First-principles data

| Compound | System | Theory | Remark | Electric quadrupole interaction constant C_Q(⁶⁷Zn) [MHz] |
|---|---|---|---|---|
| indium zinc oxide (amorphous, 1 In per 3 Zn) | Zn atom (bonded to 5 O; 3.68 Å from the defect) at interstitial H (charge -1; as H on metal; nearest metals Zn at 1.6 Å, Zn at 1.8 Å, In at 2.2 Å, Zn at 2.6 Å and Zn at 3.4 Å) | LAK on r2SCAN geometries | such values missed their lab check; a learned potential made the glass; usually not the lowest form at this charge; includes a lasting rearrangement of the glass | -15.9 |